Simulation summary

C5H8F4N2O [C2/c] / HSE06+D3(BJ) / calculated energy band gap: 6.41 eV
tetragonal USbTe [P4/nmm] / DFT-PBEsol / mass per unit volume: 10.17 g/cm³ / mean nearest-neighbour (NN) spacing: 3.074 Å / cell parameter a: 4.247 Å / c-axis lattice parameter: 8.825 Å / mean Te-site bond distance (CN = 5): 3.125 Å [measured: a = 4.321, c = 9.063 Å (ZrSiS type)]